BCl2 adsorbed on Ni(111); rev-vdW-DF2; shortest bond from adsorbate Cl to surface Ni: 2.51 Å; shortest bond from adsorbate B to surface Ni: 1.98 Å; Cl-B bond length within the adsorbate: 1.84 Å